DFT results

Formula, Method, Calculated band gap Eg [eV]
hambergite (Be2(BO3)(OH)), DFT (LDA), 6.0